HSE06 run on ScPtPdIn [F-43m] finished: B_0 = 142 GPa
PET-OMAD-S (machine-learned potential) run on α-NaFeO2-type SrHfN₂ finished: B_0 = 163 GPa
PET-OMat-S (machine-learned potential) run on RuCuAl [I4mm] finished: B_0 = 163 GPa
PET-OMat-S (machine-learned potential) run on Ti4NiCu [P4/mmm] finished: B_0 = 127 GPa
PET-OMAD-S (machine-learned potential) run on Al₂Ga₃N₅ [Imm2] finished: B_0 = 186 GPa
PBEsol run on TaNbMo10 [C2/m] finished: B_0 = 266 GPa
PET-OMat-S (machine-learned potential) run on TaW₂ReP₄ [P-6m2] finished: B_0 = 223 GPa
MACE-MPA-0 (machine-learned potential) run on Ag₄Zn₂Al [I4/mmm] (remark: doubtful: it relaxed to a cell whose proportions differ from the given one's by over 8%) finished: B_0 = 76 GPa
PBEsol run on LaRuSn [P4/nmm] finished: B_0 = 74 GPa
PBEsol run on LuSi₂NbO₈ [I-4m2] finished: B_0 = 214 GPa
PBEsol run on MoNiAs [P-62m] finished: B_0 = 232 GPa
MACE-MPA-0 (machine-learned potential) run on Ni₃Pd [I4/mmm] finished: B_0 = 194 GPa